Calculated properties

With r2SCAN+rVV10, we obtain for HfO2 with the monoclinic P21/c structure and dual cation substitution by Y (12.5%) and Nb (12.5%) (zero stress, one Hf24Y4Nb4O64 special quasirandom structure (SQS)) a monoclinic β angle of 99.1 ° and a volume per cation site of 34.60 Å^3. Calculations on wurtzite AlN with Y on 16.7% of the cation sites, with the dopants confined to every second basal plane (stress-free, Al40Y8N48 cell, single domain) with r2SCAN+rVV10 (remark: not checked against measurements) yield a stiffness matrix element C11 of 314 GPa, a stiffness matrix element C12 of 134 GPa, a stiffness matrix element C13 of 117 GPa, a stiffness matrix element C33 of 302 GPa and a stiffness matrix element C44 of 88 GPa. Calculations on a nitrogen–vacancy defect pair (N_O–V_O) in sinoite (Si2N2O) (charge +2, spin 1/2, about Cs symmetry, nucleus: Si with 1 O at 1.62 Å and 3 N at 1.71 to 1.73 Å, 3.88 Å from the atom with the most spin, mean of 2 alike) with HSE06 (remark: the isotropic part lacks core polarization) yield an A_iso(²⁹Si) of 1.36 MHz and an A_dip(²⁹Si) (A∥ = A_iso + 2A_dip) of -0.30 MHz. Calculations on a magnesium–vacancy defect pair (Mg_Si–V_O) in low quartz (SiO2) (charge +1, spin 1/2, about C1 symmetry, nucleus: O with 2 Si at 1.60 to 1.63 Å, 2.51 Å from the atom with the most spin) with DD-PBE0 on HSE06 geometries (remark: HSE06, which gave the structure, may spread the hole too far) yield an isotropic ¹⁷O HFCC of -4.90 MHz, a ¹⁷O anisotropic HFCC A_aniso (A∥ = A_iso + 2A_aniso) of -8.47 MHz, a ¹⁷O C_Q of -5.33 MHz and a site spin magnetisation (Voronoi-cell integration) of 0.041 electrons. With r2SCAN with semicore states, we obtain for a Ga atom (bonded to 4 O at 1.79 to 1.90 Å) in amorphous Ga-Zn-O with Ga:Zn = 2:1 (quenched, defect-free, sample ID 1) (remark: such values missed their lab check; a learned potential made the glass) a ⁷¹Ga C_Q of -22.1 MHz. Calculations on the reaction TaH2(Cp)* → TaH2* + (Cp)* on N-terminated ε-TaN(10-11) with harmonic transition-state theory on rev-vdW-DF2 (remark: this method missed its lab check on barriers; a much lower path may exist; DFT didn't follow the whole path) yield a log10(k_f/s⁻¹) at 200 °C of -4.0, a log10(k_f/s⁻¹) at 300 °C of -1.0, a log10(k_f/s⁻¹) at 400 °C of 1.1 and a log₁₀(k_−1/s⁻¹), reverse step, per site with θ = 1 for each reacting adsorbate, T = 300 °C of 8.0. With rev-vdW-DF2, we obtain for pyrrole adsorbed on bare C54-TiSi2(001) (coverage 0.64 per nm², intact) (remark: not checked against measurements; the thin slab distorts; the surface is metastable, as it has a lower form) an adsorption energy (negative if bound) of -1.20 eV. With ωB97M-V//ωB97X-D3(BJ), we obtain for gaseous Mo(CO)2(PH3) (name: dicarbonyl(phosphine)molybdenum) a proportion of Mo 5s character in the extra electron's orbital in the optimised anion structure of 55 %, a proportion of Mo 4d character in the extra electron's orbital in the optimised anion structure of 8 %, a proportion of C 2p character in the extra electron's orbital in the optimised anion structure of 5 %, a proportion of C 2s character in the extra electron's orbital in the optimised anion structure of 5 %, a contribution from outside the free atoms' occupied shells to the extra electron's orbital in the optimised anion of 21 % and a root-mean-square radius of the excess electron's orbital at the optimized anion geometry of 2.5 angstrom. With HISS, we obtain for oxygen vacancy in amorphous indium–gallium–zinc oxide (In:Ga:Zn atomic ratio 1:2:1) (171-atom cell, configuration 2, Fermi energy at the conduction band edge, ½O2 reference) (remark: a learned potential made the glass; not checked against measurements; corrected for the glass's own relaxation) a defect formation energy at the lowest-energy site, q = +2 of 3.12 eV. Calculations on an O atom (bonded to 3 In and 1 Zn; 3.86 Å from the defect) at interstitial H (charge -1; as H on metal; nearest metals In at 1.8 Å, Ga at 2.0 Å, Ga at 2.6 Å, Zn at 2.8 Å and In at 3.4 Å) in In-Ga-Zn oxide (amorphous, 5:1:3 metal atomic ratio) with r2SCAN (remark: not checked against measurements; a learned potential made the glass; usually not the lowest form at this charge; without the cell's charged background, about 0.2 eV higher per unit of positive charge; with the core hole its sign may differ) yield an initial-state O 1s core-level binding energy shift relative to the O average in the defect-free film of -0.13 eV and an initial-state ΔBE(O 1s) vs. the same atom without the defect of -0.04 eV. Calculations on a free-standing 0.7 nm thick (10-10) film of Ru (space group P63/mmc) (6 atomic layers, both faces Ru-terminated and cut 0.78 Å above the next layer, 300 K, current along [0001]) with PBEsol + non-self-consistent spin-orbit coupling on rescaled r2SCAN geometries (remark: not checked against measurements; functionals differ widely on its moments) yield a width-normalised ballistic conductance for a chemical potential shift of -0.2 eV of 11.5 G₀/nm, a width-normalised ballistic conductance for a chemical potential shift of -0.1 eV of 11.3 G₀/nm, a width-normalised ballistic conductance for a chemical potential shift of +0.1 eV of 10.0 G₀/nm and a width-normalised ballistic conductance for a chemical potential shift of +0.2 eV of 9.26 G₀/nm. With r2SCAN on PBEsol geometries, we obtain for randomly located ruthenium vacancy defects (V_Ru) in Ru2Al3 (space group I4/mmm) (c = 12.0/100 per lattice site, or 30% relative to Ru sites only) a rough proportion of the projected density of states (PDOS) at the Fermi energy due to aluminum of 15 % and a rough proportion of the projected density of states (PDOS) at the Fermi energy due to ruthenium of 85 %. With r2SCAN+rVV10, we obtain for a single Cu adatom on Cl-covered Ir(111) (θ_Cl = 0.25 ML) (remark: not checked against measurements; the adatom is metastable, as it's lower once it enters or rearranges the surface; it may sink or react before it hops; it has partly or wholly broken a bond of the surface; the slab's magnetism may be an artefact; the added element's arrangement is assumed) a lowest hopping diffusion barrier of 0.518 eV. Calculations on the electron-attachment-induced cleavage of vapor-phase IrFCl3 into neutral IrFCl2 and the atomic chlorine anion with CCSD(T)//ωB97X-D3(BJ) (remark: not checked against measurements) yield a thermochemical threshold at 0 K of -1.19 eV. Calculations on the reaction RhF6(g) + B2H6(g) → Rh(s) + 2 BF3(g) + 3 H2(g) with ωB97M(2) with measured sublimation enthalpies (remark: the same calculation in ωB97M-V missed its lab check) yield an enthalpy of reaction at 298 K of -16.41 eV. Calculations on the reaction Hf* + TMEDA(g) → Hf(TMEDA)* (TMEDA = tetramethylethylenediamine) at a top Hf atom (originally bonded to 5 F and 1 O) on non-crystalline HfO2 with 6.7 F atoms per square nanometre (1.19 nm² slab cell) with RPBE//r2SCAN+rVV10 (remark: not checked against measurements; a state may be metastable; one patch of a glass that a learned potential made; the surface is metastable, as it has a lower form) yield a ΔE_rxn for the ligand-uptake step of -0.15 eV. Calculations on the gas-phase ion-pair formation e⁻ + MnMe(CO)2 → Mn(CO)2⁺ + CH3⁻ + e⁻ with ωB97M-V//ωB97X-D3(BJ) (remark: not checked against measurements) yield a thermochemical threshold at 0 K of 8.55 eV. Calculations on the aqueous oxidation of the Ge-Si bond of GeH(SiH3)2-SiH3 (a cluster model of SiGe) by peracetic acid (3 further explicit waters, etchant at 1 mol/L, one-step oxidation) with r2SCAN-D4/SMD//B3LYP-D4 (remark: this method missed its lab check) yield a ΔG_RC relative to isolated reactants (T = 25 °C) of 24.8 kJ/mol, a Gibbs energy of the transition state relative to the separated reactants (Ge-O forms, Si-O forms, Ge-Si breaks, O-O breaks and H transfer, 25 °C) of 72.5 kJ/mol and a relative Gibbs energy of the post-reaction complex (25 °C, separated reactants as zero) of -376.5 kJ/mol. Calculations on the short-circuited Cu(111)/Pca2_1-HfO2(001)/Cu(111) heterostructure (8 cation monolayers, single-domain state, abrupt contacts to face-centred cubic Cu strained onto the film, P defined relative to centrosymmetric cubic fluorite) with r2SCAN+rVV10 (remark: the same calculation in HSE06 missed its lab check; the electrode is strained by up to 5.3%) yield a φ_Bn at the interface where P points from the electrode into the film of 2.54 eV, a conduction-band offset from the electrode Fermi level (P toward the interface) of 2.79 eV, a hole injection barrier at the electrode from which the polarization points away of 2.46 eV and a hole barrier Φ_h at the interface with positive bound polarization charge of 2.21 eV. With r2SCAN + T-matrix and Boltzmann transport, we obtain for the nitrogen interstitial in MgO (defects of charge -1 at 1×10²⁰ cm⁻³, 300 K, single-mode relaxation time approximation, no scattering by free electrons or holes) (remark: this method missed its lab check on dopants that give free carriers; the defect's scattering is probably a little low; rough, as an atom is too loosely held to be harmonic) a phonon frequency f_50 at 50% of the accumulated κ_ph of 6.6 THz and a phonon MFP at 50% thermal conductivity accumulation of 25 nm. Calculations on the reaction SbH3(g) → SbH2* + H* (dissociative adsorption) at neighbouring atoms of two dimers in one row (bare Si and bare Si) on otherwise H-covered Si(001)-2×1 (2.36 nm² cell) with r2SCAN+rVV10 (remark: not checked against measurements) yield a reaction energy from separated reactants to product of -2.86 eV. Calculations on a shorted capacitor of tetragonal (P4mm) PbTiO3 (001) between Ru-ended RuAl(001) electrodes (17 cation planes thick, ending in PbO, CsCl-type RuAl strained to fit the film, abrupt single-domain model) with r2SCAN+rVV10 (remark: not checked against measurements) yield a mean out-of-plane polar cation–anion off-centring in the bulk material of 0.41 angstrom. With r2SCAN, we obtain for H at an interstitial site in amorphous In-Ga-Zn oxide (In:Ga:Zn = 3:2:1 at. ratio) (q = -1, H attached to an O that binds Ga at 2.05 Å, In at 2.25 Å and In at 2.28 Å, with the second-nearest O 1.6 Å from H) (remark: a learned potential made the glass; this method's wavenumbers just missed their lab check) a calculated harmonic O-H stretch frequency of 2640 cm^-1, a d_O-H of 1.021 angstrom and a Q_B(H) of 0.63 e. With PBEsol (partly with r2SCAN force constants) + T-matrix and Boltzmann transport, we obtain for germanium on the indium site in InN (q = +1, defect density 1×10²⁰ cm⁻³, without phonon-carrier scattering) (remark: the same calculation in r2SCAN missed its lab check on dopants that give free carriers; the host's gap nearly or wholly closes in this functional) a mean rate of pure mass-difference scattering of phonons by defects at 0.5 THz of 0.0029 ns⁻¹, a mean rate of pure mass-difference scattering of phonons by defects at 1 THz of 0.046 ns⁻¹, a mean rate of pure mass-difference scattering of phonons by defects at 1.5 THz of 0.24 ns⁻¹, a mean rate of pure mass-difference scattering of phonons by defects at 2 THz of 0.82 ns⁻¹, a mean rate of pure mass-difference scattering of phonons by defects at 3 THz of 8.5 ns⁻¹ and a mean rate of pure mass-difference scattering of phonons by defects at 4 THz of 19 ns⁻¹. Calculations on gaseous PdF3⁻ (singlet, anion of: palladium trifluoride) with ωB97X-D3(BJ) yield a vibrational zero-point energy of 0.132 eV. With r2SCAN+rVV10, we obtain for monoclinic ZrO2 of space group P21/c doped with La (3.12% of cation sites) and Al (3.12% of cation sites), compensated by vacancies on 1.56% of O sites (zero stress, one Zr30LaAlO63 special quasirandom structure (SQS)) an effective coordination number of La of 5.9, a mean bond distance of La to its bonded neighbours of 2.367 angstrom, an effective coordination number of Zr of 6.6, a mean bond distance of Zr to its bonded neighbours of 2.137 angstrom, an effective coordination number of Al of 5.5 and a mean bond distance of Al to its bonded neighbours of 1.963 angstrom. With DD-RSH-CAM, we obtain for cobalt on the aluminum site in AlSb (remark: this method missed its lab check) a highest stable defect charge state of 0.00 e and a q_min (lowest stable charge state) of -1 e. Calculations on the gas-phase reaction Ru(MeCp)(dmpd) + NH3 → Ru(MeCp)(NH2) + Hdmpd (dmpd: 2,4-dimethylpentadienyl) with ωB97M-V//PBE0-D3(BJ) (remark: not checked against measurements; the saddle lies below the separated products; the barrier from the reactants' complex may be much higher) yield a one-step enthalpic barrier at 298 K, measured from the isolated reactants of 107.4 kJ/mol, a single-step Gibbs energy of the transition state relative to separated reactants at 298 K and 1 bar of 157 kJ/mol, a single-step Gibbs energy of the transition state relative to separated reactants at 500 K and 1 bar of 191 kJ/mol and a single-step Gibbs energy of the transition state relative to separated reactants at 700 K and 1 bar of 224 kJ/mol. With optB88-vdW//rev-vdW-DF2, we obtain for CH3CH2OH* dissociation to CH2CH2OH* + H* at the (0001) surface of cobalt (remark: not checked against measurements) a reaction energy at infinite separation of the adsorbed species of 0.24 eV. Calculations on cobalt on the carbon site in 3C-SiC (space group F-43m) with r2SCAN yield an unpaired-spin count for q = +2 of 1, an unpaired-spin count for q = +1 of 0.0, an unpaired-spin count for q = 0 of 1 and a local magnetic moment on the Co atom in charge state +2, within its PAW sphere of 0.88 μ_B. Calculations on interstitial Fe in α-Al2O3 (space group R-3c) (charge +2, no free-carrier scattering, 1e20 defects/cm³, averaged over directions) with r2SCAN + T-matrix and Boltzmann transport (remark: this method missed its lab check on dopants that give free carriers; the defect's scattering is probably a little low) yield a lattice thermal conductivity at 300 K with defect scattering from force-constant changes only (defect mass neglected) of 32.7 W/m·K. Calculations on magnesium on the tin site in cassiterite (SnO2) (charge +1, spin 3/2, about Cs symmetry, nucleus: Sn with 6 O at 2.06 to 2.10 Å, 4.26 Å from the atom with the most spin, mean of 2 alike) with r2SCAN on HSE06 geometries (remark: a lower, rearranged state exists; the ground state is unsure) yield a site spin magnetisation (Voronoi-cell integration) of 0.000 electrons.